Simulation summary

We ran r2SCAN meta-GGA on interstitial H near the interface of Si3N4 on Si(001) (0.3 Å into the Si from interface 2, bonded to 1 N at charge +1, bonded to 1 Si at charge -1) (remark: one site in one model; shallow levels aren't counted) and found that its stable charge state q for EF = EV (Si) is 1 e and its charge state of lowest formation energy at the Si conduction band minimum is -1 e.
We ran r2SCAN meta-GGA on an isolated 0.65 nm thick (100) slab of titanium silicide (TiSi) (space group Pnma, #62) (8-atomic-layer slab, both surfaces Ti-terminated, unrelaxed spacing of 0.86 Å to the subsurface Si layer, T = 300 K, transport along [010]) (remark: not checked against measurements; very sensitive to the Fermi level) and found that its ballistic conductance per width G/W at -0.2 eV relative to the Fermi level is 4.30 G₀/nm, its ballistic conductance per width G/W at -0.1 eV relative to the Fermi level is 1.85 G₀/nm, its ballistic conductance per width G/W at +0.1 eV relative to the Fermi level is 2.88 G₀/nm and its ballistic conductance per width G/W at +0.2 eV relative to the Fermi level is 5.05 G₀/nm.